* substitutional Zr on the Si site near the interface of orthorhombic Hf0.5Zr0.5O2(100) on amorphous SiO2, 2.0 Å from interface 1 in a-SiO2, coordinated by 4 O: HISS (remark: one site in one model; shallow levels aren't counted) stable charge across the gap of orthorhombic Hf0.5Zr0.5O2 0.00 e